Calculated properties

## H_i near the SiO₂/4H-SiC(11̄00) interface, 1.8 Å into the amorphous SiO2 from interface 2, bonded to 1 O at charge +1, bonded to 1 O at charge -1
HSE06 hybrid DFT results
remark: one site in one model; involves a charge that breaks a bond of the interface's own; the H stays a proton, with its electrons on the stack's own atoms; this method missed its lab check
effective correlation energy U (charge 0): 0.57 eV